Simulation summary

monoclinic S6Sb3Y in P21/m, #11, hole carriers by r2SCAN + SOC (remark: The undoped crystal's own electrons and holes change the coefficient by 10 μV/K or more up to 10¹⁸ per cm³ at 900 K, and the second set's often at heavier doping and lower temperature too. Those values hang on the gap, and on giving electrons and holes the same relaxation time. r2SCAN usually makes a gap too narrow. HSE06 gives these bands a gap of 1.49 eV) => 900 K Seebeck coefficient when doped to 1e+18 carriers per cubic centimeter 565 uV/K, 900 K Seebeck coefficient when doped to 1e+19 carriers per cubic centimeter 443 uV/K, 900 K Seebeck coefficient when doped to 1e+20 carriers per cubic centimeter 246 uV/K, 900 K Seebeck coefficient when doped to 1e+21 carriers per cubic centimeter 70 uV/K
monoclinic O6TiY2Zn in P21/c, #14, hole carriers by r2SCAN + SOC => 900 K Seebeck coefficient when doped to 1e+18 carriers per cubic centimeter 881 uV/K, 900 K Seebeck coefficient when doped to 1e+19 carriers per cubic centimeter 682 uV/K, 900 K Seebeck coefficient when doped to 1e+20 carriers per cubic centimeter 484 uV/K, 900 K Seebeck coefficient when doped to 1e+21 carriers per cubic centimeter 285 uV/K